Task: estimate the r2SCAN + Boltzmann transport with a constant mean free path result for damiaoite (In2Pt) (relaxed using the r2SCAN functional) (remark: not checked against measurements).
Answer: [ρ(B) − ρ(0)]/ρ(0) (orbital, B ⊥ J, mean of three axes, Bλ = 100 T nm) 0.41 %, [ρ(B) − ρ(0)]/ρ(0) (orbital, B ⊥ J, mean of three axes, Bλ = 1000 T nm) 17 %, longitudinal orbital MR (three-axis average, field × mean free path = 100 T nm) 0.24 % and longitudinal orbital MR (three-axis average, field × mean free path = 1000 T nm) 10 %

Q: What does r2SCAN + spin-orbit coupling + Boltzmann transport with a constant mean free path give for SnAu2Sc2 [P4/mbm] (relaxed using the r2SCAN functional) (remark: not checked against measurements)?
A: The [ρ(B) − ρ(0)]/ρ(0) (orbital, B ⊥ J, mean of three axes, Bλ = 100 T nm) is 0.93 %, the [ρ(B) − ρ(0)]/ρ(0) (orbital, B ⊥ J, mean of three axes, Bλ = 1000 T nm) is 42 %, the longitudinal orbital MR (three-axis average, field × mean free path = 100 T nm) is 0.44 % and the longitudinal orbital MR (three-axis average, field × mean free path = 1000 T nm) is 10 %.

Q: What does HSE06 + Boltzmann transport with a constant mean free path give for InCu2Lu2 [P4/mbm] (relaxed using the r2SCAN functional) (remark: not checked against measurements)?
A: The [ρ(B) − ρ(0)]/ρ(0) (orbital, B ⊥ J, mean of three axes, Bλ = 100 T nm) is 3.3 %, the [ρ(B) − ρ(0)]/ρ(0) (orbital, B ⊥ J, mean of three axes, Bλ = 1000 T nm) is 48 %, the longitudinal orbital MR (three-axis average, field × mean free path = 100 T nm) is 1.2 % and the longitudinal orbital MR (three-axis average, field × mean free path = 1000 T nm) is 18 %.

Q: What does r2SCAN + Boltzmann transport with a constant mean free path give for Ti6Ge5 [Ibam] (r2SCAN structure, axes c < a < b) (remark: not checked against measurements)?
A: The [ρ(B) − ρ(0)]/ρ(0) (orbital, B ⊥ J, mean of three axes, Bλ = 100 T nm) is 4.8 %, the [ρ(B) − ρ(0)]/ρ(0) (orbital, B ⊥ J, mean of three axes, Bλ = 1000 T nm) is 96 %, the longitudinal orbital MR (three-axis average, field × mean free path = 100 T nm) is 2.1 % and the longitudinal orbital MR (three-axis average, field × mean free path = 1000 T nm) is 32 %.